DFT results

formula, space group, functional, magnetic moment per atom [μB/atom]
K2AgIn3Se6, C2/c, r²SCAN+rVV10, 0.00
Zr3Os2Pt, P-3m1, GGA-PBE, 0.00
BiCa3Br3, No. 221, r²SCAN+rVV10, 0.00
CuYGe2, No. 63, r²SCAN, 0.00
BaN3I, No. 11, r²SCAN, 0.00
Mo2LiTe4F, No. 194, r²SCAN+rVV10, 0.00
Ba3SbF4, No. 123, r²SCAN+rVV10, 0.00
LiTiO4B, No. 62, r²SCAN, 0.00